{"formula": "gas-phase reaction MoCpMe(CO)3 + NH3 → MoCp(NH2)(CO)3 + CH4", "xc": "transition-state theory on ωB97M(2)//PBE0-D3(BJ)", "remark": "not checked against measurements; the barrier from the reactants' complex may be much higher", "common logarithm of the pseudo-unimolecular rate constant in s⁻¹ at 200 °C with the co-reactant at 100 Pa": -23.5, "common logarithm of the pseudo-unimolecular rate constant in s⁻¹ at 300 °C with the co-reactant at 100 Pa": -18.8, "common logarithm of the pseudo-unimolecular rate constant in s⁻¹ at 400 °C with the co-reactant at 100 Pa": -15.5}
{"formula": "P21/c monoclinic phase of Hf₀.₅Zr₀.₅O₂ with La dopants at 18.8% of cation sites and charge-neutralizing O vacancies at 4.69% of sites", "case": "stress-free, one quasi-random Hf13Zr13La6O61 cell", "xc": "DFT-HSE06", "remark": "not checked against measurements; the monoclinic phase is strongly distorted", "average ion-clamped dielectric constant ε∞": 4.24}
{"formula": "a-InGaZnO₄", "case": "O atom (bonded to 1 In, 1 Ga and 1 Zn; 2.71 Å from the defect) at interstitial H (charge +1; as a hydroxyl; nearest metals Zn at 2.5 Å, Ga at 2.5 Å, In at 2.6 Å, Zn at 2.6 Å and In at 2.9 Å)", "xc": "DFT-r2SCAN", "remark": "such values missed their lab check; a learned potential made the glass; includes a lasting rearrangement of the glass", "¹⁷O quadrupolar coupling constant C_Q [MHz]": 4.40, "quadrupole asymmetry parameter η": 0.49}
{"formula": "AlCpCl adsorbed on Al/Ir-terminated IrAl(110)", "xc": "RPBE//rev-vdW-DF2", "remark": "the same calculation in rev-vdW-DF2 missed its lab check", "formation energy relative to Al(s), CH₄(g), HCl(g) and H₂(g) [eV]": 3.67}
{"formula": "amorphous In-Ga-Zn-O (In:Ga:Zn = 2:2:1)", "case": "O atom (bonded to 3 In and 1 Ga; to 2 In and 1 Ga without the defect; 3.30 Å from the defect) at interstitial H (charge -1; as H on metal; nearest metals In at 1.8 Å, In at 2.0 Å, Ga at 2.8 Å, In at 3.1 Å and Zn at 3.2 Å)", "xc": "DFT-r2SCAN", "remark": "not checked against measurements; a learned potential made the glass; usually not the lowest form at this charge; without the cell's charged background, about 0.2 eV higher per unit of positive charge; with the core hole its sign may differ", "initial-state O 1s core-level binding energy shift relative to the O average in the defect-free film [eV]": 0.26, "initial-state O 1s core-level binding energy shift relative to the same atom in the defect-free structure [eV]": 0.03}
{"formula": "gaseous MoCp(CO)2", "case": "name: dicarbonyl(cyclopentadienyl)molybdenum", "xc": "ωB97M-V//ωB97X-D3(BJ)", "remark": "spin-contaminated", "proportion of Mo 4d character in the vertically ionised molecular orbital [%]": 71, "proportion of C 2p character in the vertically ionised molecular orbital [%]": 18, "proportion of O 2p character in the vertically ionised molecular orbital [%]": 7, "RMS radius of the orbital vacated by vertical ionization [Å]": 1.7}
{"formula": "the reaction NBN* → BN* + N* on Ru(10-15)", "xc": "harmonic transition-state theory on rev-vdW-DF2", "remark": "this method missed its lab check on barriers; the barrier may be too low, as DFT didn't follow the whole path", "log10(kf/s⁻¹) at 200 °C": 1.1, "log10(kf/s⁻¹) at 300 °C": 3.1, "log10(kf/s⁻¹) at 400 °C": 4.6, "log10 of the reverse rate constant in s⁻¹ at 300 °C, per site at unit coverages": -2.3}
{"formula": "2-atom Ru cluster on bare CoSi₂(111), ending in a Si-Co-Si trilayer", "case": "lowest form found, unreacted with the surface", "xc": "r2SCAN+rVV10", "remark": "this method missed its lab check; rests on an intact structure that is metastable against reacting with the surface; the flat form isn't level", "−E_form per atom of the adsorbed cluster, relative to isolated adatoms (positive = stable) [eV]": -0.92, "dissociation energy for loss of one atom as an isolated adatom [eV]": -1.84, "E_f/atom, referenced to the bulk metal [eV]": 0.65, "average binding energy per atom of the supported cluster, free-atom reference (positive = bound) [eV]": 6.02}
{"formula": "SiF₃CH₃* → SiF₂CH₃* + F* on Ir(111)", "xc": "r2SCAN+rVV10//rev-vdW-DF2", "remark": "not checked against measurements", "reaction energy with each species adsorbed separately [eV]": 0.59}
{"formula": "Se-substituted GaAs (F-43m, 3.12% Se occupancy on the As site, 6.9×10²⁰ cm⁻³)", "case": "periodic array of neutral dopants, at the undoped r2SCAN lattice, no spin-orbit coupling", "xc": "HSE06 on r2SCAN geometries", "remark": "not checked against measurements", "L-valley energy relative to the conduction band minimum in the undoped host [eV]": 0.411, "doping shift ΔEL − ΔEc of the CB valley at L relative to the band edge [eV]": 0.046}
{"formula": "Lu3Ir", "sg": "Pnma", "case": "r2SCAN structure, axes c < a < b", "xc": "DFT-HSE06", "G/A (ballistic) across (001) [×10¹⁵ S/m²]": 0.267, "G/A (ballistic) across (100) [×10¹⁵ S/m²]": 0.235, "G/A (ballistic) across (010) [×10¹⁵ S/m²]": 0.280, "G/A (ballistic) across (110) [×10¹⁵ S/m²]": 0.256, "G/A (ballistic) across (101) [×10¹⁵ S/m²]": 0.249, "G/A (ballistic) across (011) [×10¹⁵ S/m²]": 0.276}
{"formula": "scandium-doped wurtzite AlN (33.3% of cation sites)", "case": "(0001) film at -2% biaxial strain, one quasi-random Al32Sc16N48 cell", "xc": "DFT (LDA)", "remark": "not checked against measurements", "ε11^S (static, ⊥ c)": 9.62, "clamped static relative permittivity along the c axis": 12.21}